Simulation summary

bare NiSi(010) slab cut from the Pnma cell with b as its shortest edge, reaction aniline → C6H6N* + H* (by C-H scission), 1.13 nm² cell; optB88-vdW//r2SCAN+rVV10 (remark: r2SCAN+rVV10 missed its lab check on barriers; the slab has a lower form); reaction barrier from the adsorbed state 1.19 eV; ΔETS (vs. separated reactants) -0.63 eV
amorphous InGaZnO4 of low density (5.24 g/cm³), O atom (bonded to 1 In, 1 Ga and 1 Zn; 2.54 Å from the defect) at interstitial H (charge -1; as a hydroxyl; nearest metals Ga at 2.5 Å, In at 2.6 Å, In at 2.8 Å, In at 2.8 Å and In at 3.1 Å); DFT-r2SCAN (remark: not checked against measurements; a learned potential made the glass; metals trap two of the electrons, and in HSE06 such forms are almost never as stable as charge +1; without the cell's charged background, about 0.2 eV higher per unit of positive charge; with the core hole its sign may differ); O 1s binding energy shift in the initial-state approximation, relative to the O mean in the pristine film -0.28 eV; initial-state O 1s core-level shift (CLS) from the same atom's binding energy in the pristine structure -0.14 eV
outward diffusion of H at the Ni-terminated δ-Ni2Si(100) surface, axes b < a < c, 1.9 H atoms/nm², from its most stable site 2.15 to 4.3 Å deep to that up to 2.15 Å deep; r2SCAN+rVV10 on rescaled rev-vdW-DF2 geometries (remark: not checked against measurements); overall activation barrier Ea (not ZPE-corrected) 0.30 eV
CHCO(ads) on Co(0001); optB88-vdW//rev-vdW-DF2 (remark: the same calculation in rev-vdW-DF2 missed its lab check); reaction energy to form it from the gases CH4, H2O and H2 2.49 eV
gas-phase dissociative ionization e⁻ + AlMe(NMe2) → Al(NMe2)⁺ + CH3 + 2 e⁻; ωB97M-V//ωB97X-D3(BJ) (remark: not checked against measurements); reaction threshold energy from thermochemistry at 0 K 9.24 eV
Ce-alloyed polar Pca2₁ Hf0.5Zr0.5O2 with Ce on 12.5% of cation sites, (111) film at +2% biaxial strain, one quasi-random Hf14Zr14Ce4O64 cell, single domain, axis 1 the long one and 3 along the polarization as counted from fluorite; DFT (LDA) (remark: not checked against measurements); piezoelectric tensor component e33 -1.40 C m⁻²; piezoelectric tensor component e31 -1.49 C m⁻²; piezoelectric tensor component e32 -1.39 C m⁻²; piezoelectric tensor component e15 -0.18 C m⁻²; piezoelectric tensor component e24 0.75 C m⁻²
adlayer of atomic Mo on Mo/N-terminated β-Mo2N(001), 1.08 nm² cell; r2SCAN+rVV10//rev-vdW-DF2 (remark: not checked against measurements); ΔEf per adsorbate at 0.9 nm^-2 vs. Mo(s), mean 2.27 eV
clean (100) surface of tungsten, one impact of a neutral 15 eV He atom, incident along the normal, on a line that passes 1.27 Å from W at the top and 1.01 Å from W 1.5 Å below the top, slab at 0 K; r2SCAN molecular dynamics (remark: one trajectory, not a mean); peak depth of the impinging He relative to the slab's highest atom (negative on the vacuum side) 0.41 Å; projectile–W distance of closest approach 1.16 Å; energy of the most energetic W recoil in the target 0.90 eV
second transition state in the aqueous cleavage of the Ga-O bond of Ga(OH)2(H2O)-OGa(OH)2(H2O) (a cluster model of Ga2O3) by acetic acid, 3 further explicit waters, etchant at 1 mol/L, a path on which the metal first binds the new group; at this point: Ga-O breaks; ωB97M-V/SMD//B3LYP-D4; WBI(Ga–O_leaving) 0.09; IAO partial charge of the central Ga 1.38 e; intrinsic atomic orbital (IAO) charge of the departing oxygen -0.85 e
HfSiO4 [I41/amd], Cu on Hf's site, in its lowest form at each charge; DD-r2SCAN (remark: the supercell may bias an open shell's anisotropy; not checked against measurements); dE_f/dε_∥ ((001) biaxial strain, tension positive, charge state -2, EF = E_VBM) 91 meV/%; rate of change of the formation energy with uniaxial-stress tensile strain along [100], q = -2, Fermi energy at the valence band edge, lowest value over orientations 31 meV/%; maximum strain derivative of the defect formation energy over orientations, uniaxial tension along [100], charge state -2, Fermi level at the VBM 55 meV/%
α-quartz germanium dioxide [No. 152], point defect V_Ge, charge -3, spin 1/2, about C1 symmetry; r2SCAN on HSE06 geometries (remark: this charge is never the stable one); total spin-up minus spin-down population of the Ge atoms -0.01 electrons; total spin-up minus spin-down population of the O atoms 1.01 electrons
gaseous TaMeCl2, name: dichloro(methyl)tantalum; ωB97M-V//ωB97X-D3(BJ) (remark: a ground state's spin is unsure); energy change of the cation on relaxation from the neutral geometry -0.34 eV; energy change on structural relaxation of the anion after vertical electron attachment -0.09 eV